{"formula": "(101) surface of α-cristobalite SiO₂ with 4.9 Q³ silanols/nm²", "case": "band of the antisymmetric Si-N stretch of N bonded to two C and Si (mixed with the symmetric N-C stretch of CH3 bonded to N; one mode per cell) at the reacting site after the step O-SiMe3* + SiH(NMe2)3 → O-SiH(NMe2)2* + SiMe3(NMe2) (earlier: SiMe3(NMe2) binds at O-H and loses NMe2 as HNMe2), 1.6 nm² surface cell", "xc": "rev-vdW-DF2", "remark": "not checked against measurements; the product may have lower forms; less sure, as it couples to atoms that were held", "infrared intensity I_⊥ (per cell, field perpendicular to the surface plane) [km/mol]": 0.6}